[DFT (r2SCAN)] Zr2TaNbGe2 (Immm, orthorhombic), (001)-plane biaxial strain: -2.4%: average volume per atom = 18.0 Å^3/atom
[DFT-LDA] Sc2VAsO8 (I-4, tetragonal), -1% uniaxial strain parallel to [001] (remark: doubtful): conduction-band effective mass = 3.17 m_0